Simulation summary

CH2C(C)CH2O* → CH2C(C)CHO* + H* on Ru(10-15) by rev-vdW-DF2 (remark: not checked against measurements) => Δ_rE for separately adsorbed species -0.29 eV
the reaction Mo(CH3C(CH2)(CH3)N)((CH3)3CN)Cl2* → Mo((CH3)3CN)Cl2* + CH3C(CH2)(CH3)N* on Mo(110) by RPBE//rev-vdW-DF2 (remark: this method puts whole depositions too far uphill; a bond is so stretched that an adsorbate may be little more than its pieces) => Δ_rE for separately adsorbed species -0.44 eV